Simulation summary

* free-standing (101) slab of tetragonal (P42/nmc) ZrO₂ with 6 cation layers, Lu in the cation layer nearest the surface, 2 Lu-for-Zr substitution and 1 missing O per 45 Å² cell, nothing adsorbed, axes of the 3.6 × 3.6 × 5.2 Å cell: LDA on r2SCAN+rVV10 geometries (remark: not checked against measurements) E_sol(Lu), bixbyite Lu₂O₃ consumed, monoclinic ZrO₂ released -0.350 eV per Lu, change in vacuum-level discontinuity on dopant incorporation (surface near the dopants minus remote surface) -0.32 eV